formula & method & remark & d(Si_ads–Sc_surf), shortest [angstrom] & shortest Si_ads–Si_surf distance [angstrom] & d(H_ads–Sc_surf), shortest [angstrom] & d(Br_ads–Sc_surf), shortest [angstrom] & largest Br-Si bond length inside the adsorbate [angstrom] & Si–H bond length in the adsorbate [angstrom] \\
\hline
adsorbed SiHBr2 on Sc–Si-terminated ScSi(010) (lattice constants ordered c < a < b) & rev-vdW-DF2 & the program warned about an electronic state; an adsorbate has partly split; some starts fell apart, so it may be short-lived & 2.66 & 2.77 & 2.10 & 2.81 & 2.88 & 1.58 \\